Calculated properties

CoNiSi [Pnma] / r2SCAN / compression modulus: 210 GPa
monoclinic Er3Zn4Si4 [C2/m, monoclinic] / r2SCAN / compression modulus: 85 GPa
orthorhombic MgPt3O6 [Cmmm, orthorhombic] / r2SCAN / compression modulus: 212 GPa
tetragonal KLaVO4 [P4/nmm, tetragonal] / r2SCAN / compression modulus: 98 GPa